Calculated properties

HSE06 run on Ti2Tl2O7 (space group C2, No. 5) finished: calculated Eg (direct) = 3.38 eV, ρ = 5.67 g/cc, energy above the convex hull of competing phases = 78 meV atom⁻¹